Task: estimate the rVV10 result for C₂HCl₅ (space group Pnma) (+2.4% strain along [001], no Poisson relaxation).
Answer: hole mass (harmonic mean over directions) 3.420 m_e, energy relative to the unstrained cell 0.544 meV/atom and uniaxial stress, positive in tension 0.332 GPa

Task: estimate the revTPSS result for AlBN2 (space group Pmm2) (at 8 GPa).
Answer: hole mass (harmonic mean over directions) 1.176 m_e